First-principles data

## NaZnF3 (Pnma)
r²SCAN results
electronic dielectric constant: 2.19
minimum optical vibrational frequency: 72 cm⁻¹
max. Gamma-point phonon frequency (incl. LO/TO splitting): 509 cm⁻¹
in-phase vibration frequency of Na and its periodic replicas: 196 cm⁻¹

## LiCaLaN2 (P3m1)
r²SCAN results
electronic dielectric constant: 6.51

## LiLaO(OH)₂ (No. 11)
HSE06 results
electronic dielectric constant: 2.38
lowest Γ-point optical vibrational wavenumber: 49 cm⁻¹
max. Gamma-point phonon frequency (incl. LO/TO splitting): 3913 cm⁻¹

## YScCl₃ (No. 12)
r²SCAN results
electronic dielectric constant: 6.59

## MgGeTe₂ (No. 166)
r²SCAN results
electronic dielectric constant: 16.29

## celestine (strontium sulfate) (No. 62)
r²SCAN results
electronic dielectric constant: 2.68
lowest Γ-point optical vibrational wavenumber: -11 cm⁻¹
max. Gamma-point phonon frequency (incl. LO/TO splitting): 1263 cm⁻¹

## ordered Rb₀.₅Li₀.₅Cl (No. 129)
r²SCAN results
electronic dielectric constant: 2.48

## ZrRhBi (No. 216)
r²SCAN results
electronic dielectric constant: 17.29
lowest Γ-point optical vibrational wavenumber: 159 cm⁻¹
maximum vibrational wavenumber: 226 cm⁻¹

## double perovskite Sr₂ScTaO₆ (No. 14)
PBEsol results
electronic dielectric constant: 4.72
lowest Γ-point optical vibrational wavenumber: 84 cm⁻¹
max. Gamma-point phonon frequency (incl. LO/TO splitting): 816 cm⁻¹
average frequency ω_avg of the polar lattice vibrations: 175 cm⁻¹

## HgAs₂O₆ (No. 162)
r²SCAN results
electronic dielectric constant: 4.37
lowest Γ-point optical vibrational wavenumber: 97 cm⁻¹
max. Gamma-point phonon frequency (incl. LO/TO splitting): 747 cm⁻¹

## Tl2SrCl4 (I4/mmm)
r²SCAN results
electronic dielectric constant: 3.71
lowest Γ-point optical vibrational wavenumber: 39 cm⁻¹
max. Gamma-point phonon frequency (incl. LO/TO splitting): 199 cm⁻¹

## MgSi₂O₅ (No. 13)
r²SCAN results
electronic dielectric constant: 2.22
lowest Γ-point optical vibrational wavenumber: 7 cm⁻¹
max. Gamma-point phonon frequency (incl. LO/TO splitting): 1280 cm⁻¹

## CsRb₂I₆Br (No. 12)
r²SCAN results
electronic dielectric constant: 4.09

## NbVO₅ (No. 75)
r²SCAN results
electronic dielectric constant: 5.05
lowest Γ-point optical vibrational wavenumber: 68 cm⁻¹
max. Gamma-point phonon frequency (incl. LO/TO splitting): 1014 cm⁻¹
average frequency ω_avg of the polar lattice vibrations: 228 cm⁻¹

## RbNaSiO3 (Pna21)
r²SCAN results
electronic dielectric constant: 2.55
lowest Γ-point optical vibrational wavenumber: 61 cm⁻¹
max. Gamma-point phonon frequency (incl. LO/TO splitting): 1086 cm⁻¹
average frequency ω_avg of the polar lattice vibrations: 148 cm⁻¹

## α-lithium amide (No. 82)
r²SCAN results
electronic dielectric constant: 2.60
lowest Γ-point optical vibrational wavenumber: 118 cm⁻¹
max. Gamma-point phonon frequency (incl. LO/TO splitting): 3508 cm⁻¹
average frequency ω_avg of the polar lattice vibrations: 337 cm⁻¹